Computed values

Compound; Symmetry; Case; Functional; Nearest-neighbor Ti-Si distance (charge state +2) [Å]; Nearest-neighbor Ti-Si distance (charge state +1) [Å]; Nearest-neighbor Ti-Si distance (charge state 0) [Å]
GeSi3; P-4m2, #115; interstitial titanium atom (Ti_i), alloy with an ordered atomic arrangement; DD-RSH-CAM; 2.51; 2.50; 2.47